Computed values

HSE run on InAl3P4 in P-43m, Mg on In's site, an ordered alloy finished: distance from the Mg atom to its nearest neighbour, P (charge -1) = 2.49 Å, displacement of the Mg atom from the lattice site (charge -1) = 0.00 Å